Computed values

H interstitial in amorphous In-Ge-O (In:Ge = 5:1), mean value over the sites / DFT (r2SCAN) (remark: a learned potential made the glass; probably too shallow; leaves out levels buried in the valence band, so may be too shallow) / occupied Kohn-Sham level of H relative to the CBM, charge state -1 -0.93 eV
H interstitial in amorphous In-Si-O (In:Si = 14:1), average over 6 sites with 2 In around the site / hybrid DFT (HSE06) (remark: a learned potential made the glass; probably too shallow; leaves out levels buried in the valence band) / occupied Kohn-Sham level of H relative to the CBM, charge state -1 -1.63 eV